Computed values

formula  theory  remark  result
cubic LaAlO3(110)/InGaN2(100) [wurtzite (11-20)]  r2SCAN+rVV10 with HSE06 band edges  -  valence offset (film less substrate) -1.53 eV; conduction offset (film less substrate) 1.74 eV
La2Hf2O7(110)/rhombohedral GeTe(11-20)  r2SCAN+rVV10 with HSE06 band edges  -  valence offset (film less substrate) -3.13 eV; conduction offset (film less substrate) 2.07 eV
cubic BN(110)/K2Se3(010)  r2SCAN+rVV10 with HSE06 band edges  -  valence offset (film less substrate) -1.65 eV; conduction offset (film less substrate) 2.66 eV
InGaP2(112) [zincblende (110)]/AlAs(110)  r2SCAN+rVV10 with HSE06 band edges  not checked against measurements  valence offset (film less substrate) 0.20 eV; conduction offset (film less substrate) 0.01 eV
monoclinic Al2O3(100)/InPS4(100)  r2SCAN+rVV10 with HSE06 band edges  -  valence offset (film less substrate) -0.04 eV; conduction offset (film less substrate) 3.13 eV
Pnma BaBr2(100) on P213 FeSi(100)  r2SCAN+rVV10 with HSE06 band edges  -  valence offset (film less substrate) -2.10 eV; conduction offset (film less substrate) 1.64 eV
cubic LaAlO3(110)/cubic CdS(110)  r2SCAN+rVV10 with HSE06 band edges  -  valence offset (film less substrate) -1.31 eV; conduction offset (film less substrate) 1.45 eV
CaWO4(001)/LaBO3(101)  r2SCAN+rVV10 with HSE06 band edges  -  valence offset (film less substrate) -0.51 eV; conduction offset (film less substrate) -1.66 eV
CdO(100)/SrSe(100)  r2SCAN+rVV10 with HSE06 band edges  -  valence offset (film less substrate) -0.89 eV; conduction offset (film less substrate) -2.96 eV
Ag2ZnSnS4(001)/TiO2(112) (I41/amd)  r2SCAN+rVV10 with HSE06 band edges  -  valence offset (film less substrate) 2.87 eV; conduction offset (film less substrate) 0.60 eV
Ba2TiO4(10-1)/Cs2ZrCl6(110)  r2SCAN+rVV10 with HSE06 band edges  -  valence offset (film less substrate) 1.33 eV; conduction offset (film less substrate) 2.17 eV
ZrOS(110)/LaGaO3(100)  r2SCAN+rVV10 with HSE06 band edges  -  valence offset (film less substrate) 1.72 eV; conduction offset (film less substrate) -0.30 eV
La2Si2O7(011)/BiAlO3(11-20)  r2SCAN+rVV10 with HSE06 band edges  -  valence offset (film less substrate) -0.76 eV
F-43m CuI(110) on I-42d CuInSe2(110)  r2SCAN+rVV10  not checked against measurements  valence offset (film less substrate) 0.22 eV; conduction offset (film less substrate) 1.74 eV
P4/nmm LaOF(001) on F-43m SiC(110)  r2SCAN+rVV10 with HSE06 band edges  -  valence offset (film less substrate) -2.61 eV; conduction offset (film less substrate) 1.56 eV
trigonal La2O3(0001)/Bi4O7(010)  r2SCAN+rVV10 with HSE06 band edges  -  valence offset (film less substrate) -0.03 eV; conduction offset (film less substrate) 3.16 eV